Compound & System & Theory & Remark & Result \\
\hline
regular Hf-O bond near the a-HfO2/a-InGa3Zn2O8 interface & 3.0 Å into the amorphous HfO2 from interface 1, total charge 0, reaction: Hf-O + H2O → Hf-OH + H-O & DFT-r2SCAN & one path at one site in one model; may include a change elsewhere in the stack; the reactants have a lower arrangement; not checked against measurements & E_IS − E(site⁰) − E(H2O, gas) 0.07 eV \\
a regular Al-O bond near the interface of amorphous Al2O3 on amorphous In3GaZn2O8 & 2.8 Å into the amorphous Al2O3 from interface 2, total charge 0, reaction: Al-O + H2O → Al-OH + H-O & DFT-r2SCAN & one path at one site in one model; the bonds that change differ from those named; may include a change elsewhere in the stack; not checked against measurements & E_IS − E(site⁰) − E(H2O, gas) -0.12 eV; E_TS relative to neutral site + H2O(g) 0.38 eV; E_FS relative to neutral site + H2O(g) 0.20 eV \\